Calculated properties

formula  space group  case  theory  remark  work function [eV]
Sc4RhGa3  P4/mmm  (110) surface, 9.3 Å film  HSE06  -  3.91
rhombohedral IrSc3O(10-10)  R-3c  film thickness 3.5 Å  r2SCAN  -  2.79
Au3Rh2Y3  -  (10-10)-cut slab, ≈12-Å-thick layer with the outermost Rh substituted by Pd, indices in the ordered crystal's lattice basis  BEEF-vdW  -  3.63
Y3Pd2Al  P4/mmm  (110) surface, 9.8 Å film  r2SCAN  -  3.31
tetragonal Ni3CoFe(110)  I4mm  film thickness 5.2 Å  PBEsol  -  4.91
tetragonal Au2SrP(100)  I-4m2  film thickness 6.5 Å  HSE06  -  3.55
orthorhombic AgY2Se(001)  Cmcm  film thickness 8.3 Å  LDA  -  2.96
tetragonal hafnium monosulfide(110)  I4_1md  film thickness 3.6 Å  LDA  doubtful  3.25
CoNbTi2  -  (110)-cut slab, ≈8-Å-thick layer with the outermost Co substituted by Ir, indices in the ordered crystal's lattice basis  PBEsol  -  4.30
hexagonal RuTi5(10-10)  P6_3/mmc  film thickness 14.1 Å  PBEsol  -  3.88
InAl4PSb4  I-4  (100) surface, 4.8 Å film  HSE06  doubtful  5.09
orthorhombic VZr2N3(010)  Immm  film thickness 8.9 Å  PBEsol  -  2.65